First-principles data

Within DFT-PBE, the (11-20) strontium cerate surface (P3m1) (3.9 Å slab) is found to have an E_surf of 0.68 J m-2.
the (10-10) CrGeTe₂ surface (P-3m1) (10.8 Å slab) was studied in PET-OMat-S (machine-learned potential), where its E_surf equals 0.20 J m-2.
Within RPBE, the (010) TiMo surface (Cmmm) (21.0 Å slab) (remark: doubtful: it includes the strain energy of another functional's geometry) is found to have an E_surf of 2.01 J m-2.
Within DFT-PBE, the (100) HfTiN₂ surface (P4/nmm) (7.8 Å slab) is found to have an E_surf of 2.58 J m-2.
Within DFT-PBEsol, the (010) SnSiO₄ surface (Cmmm) (9.8 Å slab) (remark: doubtful: it includes the strain energy of another functional's geometry) is found to have an E_surf of 1.34 J m-2.
the (110) mercury telluride surface (F-43m) (14.1 Å slab) was studied in PET-OMat-S (machine-learned potential), where its E_surf equals 0.10 J m-2.
Within PW91, the (110) Ni₂GeSi surface (Pmm2) (11.4 Å slab) (remark: doubtful: it includes the strain energy of another functional's geometry) is found to have an E_surf of 0.69 J m-2.
the (110) CeCuBi surface (F-43m) (4.8 Å slab) was studied in MACE-MPA-0 (machine-learned potential), where its E_surf equals 0.73 J m-2.
Within MACE-MPA-0 (machine-learned potential), the (110) TiRhCoAl surface (P4mm) (4.2 Å slab) is found to have an E_surf of 1.78 J m-2.
Within DFT-PBEsol, the (110) Hf₂CN surface (P4/mmm) (6.8 Å slab) is found to have an E_surf of 1.80 J m-2.
Within MEAM (force field), the (100) Pd₂Ni₅ surface (C2/m) (4.0 Å slab) is found to have an E_surf of 1.90 J m-2.
Within rigid-ion Morse (force field), the (100) Mg₃Zn₂O₅ surface (C2/m) (8.6 Å slab) is found to have an E_surf of 2.77 J m-2.
Experiment gives K (Im-3m) a mean surface energy of 0.12 J/m². Within PET-OMAD-S (machine-learned potential), the (10-10) dhcp potassium surface (P6₃/mmc) (16.3 Å slab) is found to have an E_surf of 0.07 J m-2.
The (010) surface of NaHS (P21/m) (9.0 Å film) was studied in DFT (LDA), where its E_surf equals 0.35 J m-2.
the (11-20) NiAl₇ surface (P-6m2) (5.7 Å slab) was studied in DFT-PBEsol, where its E_surf equals 1.23 J m-2.
A (001) slab of S phase (MgCuAl₂) (14.2 Å slab) was studied in PW91 (remark: doubtful: it includes the strain energy of another functional's geometry), where its E_surf equals 1.36 J m-2.
Experimentally, the (001) surface of KI (Fm-3m) has a surface energy of 0.139 J/m² ((001) face, extrapolated to 0 K, cleavage or contact angle). Within MACE-MPA-0 (machine-learned potential), the (001) rock-salt potassium iodide surface (7.2 Å slab) is found to have an E_surf of 0.09 J m-2.
the (11-20) Al₂AsBi surface (P3m1) (8.6 Å slab) was studied in MACE-MPA-0 (machine-learned potential), where its E_surf equals 0.30 J m-2.
the (100) Mn₂RuPtP₂ surface (Pmn2₁) (5.4 Å slab) was studied in PET-OMat-S (machine-learned potential), where its E_surf equals 1.50 J m-2.
Within DFT-PBE, the (11-20) lithium aluminum disulfide surface (R3m) (7.6 Å slab) is found to have an E_surf of 0.31 J m-2.
Within DFT-PBEsol, the (11-20) ThPb surface (R-3m) (5.2 Å slab) is found to have an E_surf of 1.08 J m-2.
the (10-10) epsilon-tantalum nitride surface (P-62m) (7.5 Å slab) was studied in DFT-PBEsol, where its E_surf equals 2.99 J m-2.
the (110) Mn₂ZnAl surface (P4/mmm) (5.7 Å slab) was studied in PET-OMat-S (machine-learned potential), where its E_surf equals 1.67 J m-2.
The (010) surface of Hf2ZrTi2N5 (Imm2) (4.4 Å film) was studied in DFT (LDA) (remark: doubtful: it includes the strain energy of another functional's geometry), where its E_surf equals 1.92 J m-2.
the (10-10) 2H-GaCuO₂ surface (P6₃/mmc) (7.9 Å slab) was studied in r2SCAN+D3(BJ)-ATM, where its E_surf equals 1.05 J m-2.
the (111) Pt₃Cd surface (Pm-3m) (6.9 Å slab) was studied in DFT-r2SCAN, where its E_surf equals 1.38 J m-2.
the (0001) hexagonal niobium disilicide surface (10.9 Å slab) was studied in DFT-PBEsol, where its E_surf equals 2.53 J m-2.
The (110) surface of Nb2Cr2CN (P4mm) (8.6 Å film) was studied in MACE-MPA-0 (machine-learned potential), where its E_surf equals 1.98 J m-2.
the (100) C54 titanium digermanide surface (Fddd) (5.0 Å slab) was studied in optB88-vdW (remark: doubtful: it includes the strain energy of another functional's geometry), where its E_surf equals 1.47 J m-2.
Within DFT-PBEsol, the (11-20) Hf₄C₃N surface (R-3m) (8.1 Å slab) is found to have an E_surf of 3.73 J m-2.
the (11-20) AlBNP surface (P3m1) (9.5 Å slab) was studied in DFT-PBE, where its E_surf equals 1.22 J m-2.
the (100) BaScO₂I surface (Cmcm) (6.0 Å slab) was studied in SevenNet-l3i5+D3(BJ) (machine-learned potential), where its E_surf equals 0.88 J m-2.